r²SCAN+SOC run on Ti2Ru3Sb2 (space group R3m), (11-20) surface, 4.4 Å film (remark: doubtful: it includes the strain energy of another functional's geometry) finished: specific surface energy = 1.7 J m⁻²